PBEsol+SOC predicts that a sheet of PtSe2 has a CBM depth below vacuum of 4.34 eV.
LDA predicts that an atomically thin sheet of BN (+1% in-plane biaxial strain) has a CBM depth below vacuum of 1.65 eV.